r²SCAN run on La2SbO2(101) surface (I4/mmm, #139), 3.8 Å thick finished: average nearest-neighbour interatomic distance = 2.475 Å, z_max − z_min of the slab's atomic positions = 2.021 Å, shortest interatomic distance = 2.262 Å
LDA run on Ge15C (P1, #1), neutral germanium monovacancy (V(Ge)) (site 3 of 15), 32-atom simulation cell finished: N(E) within ~0.4 eV of E_F = 0.193 states/eV per atom
SG4 run on Ti6PtAu (Pm-3, #200), palladium on the gold site (Pd(Au)), 1 of 4 replaced finished: N(E) within ~0.4 eV of E_F = 1.218 states/eV per atom
N12 run on Hg2ZnTe3(010) surface (Cc, #9), 6.8 Å thick (remark: doubtful: it includes the strain energy of another functional's geometry) finished: surface energy per unit area = 0.15 J/m^2
r²SCAN run on CoRhAs2(010) surface (P2_1/m, #11), 5.3 Å thick finished: calculated energy gap = 0.00 eV
r2SCAN+D3(BJ) run on Se3S (P1) finished: atomic volume = 27.8 Å^3/atom
r²SCAN run on Y3RhIn3Ge2 (P-62m, #189) finished: N(E) within ~0.4 eV of E_F = 0.330 states/eV per atom
PET-MAD-S 1.6 (machine-learned potential) run on RbAgF2 (R-3m, #166) (remark: without LO-TO splitting) finished: highest Γ-point phonon frequency = 487 cm⁻¹